DFT results

When a surface Zn atom (bonded to 4 O; 1.3 Å below the adsorbate-free surface's top heavy atom; one of 2 alike) beside the adsorbed product of the step O-ZnEt* + O3 → O-Zn(OOOEt)* (earlier: ZnEt2 binds at O-H and loses Et as C2H6) on hydroxylated wurtzite ZnO(0001) surface with 5.6 OH per nm² in bridge sites (0.92 nm⁻² coverage) is calculated with r²SCAN ΔSCF on r²SCAN+rVV10 geometries (remark: its lab check passed, but had no case like this; the slab has an unscreened polarization field; the slab's own field lowers the top's lines by roughly 0.2 eV against the substrate's; its calibration, in a metal, may not carry over; the product may have lower forms), the Zn 2p3/2 XPS binding energy referred to the vacuum level of the surface before adsorption and calibrated to a single measured peak is 1024.44 eV. When a surface Zn atom (bonded to 3 O, and to Cl of the adsorbate; 0.6 Å below the adsorbate-free surface's top heavy atom) beside intact adsorbed ZnCl2 on amorphous InGaZnO₄ surface at a coverage of 6.9 OH per nm² (0.86 nm⁻² coverage) is calculated with PBEsol ΔSCF on r²SCAN+rVV10 geometries (remark: its lab check passed, but had no case like this; one small patch, and a learned potential made the glass; the surface is metastable, as it has a lower form; its calibration, in a metal, may not carry over; a bond of the surface opens), the Zn 2p3/2 XPS binding energy referred to the vacuum level of the surface before adsorption and calibrated to a single measured peak is 1026.41 eV.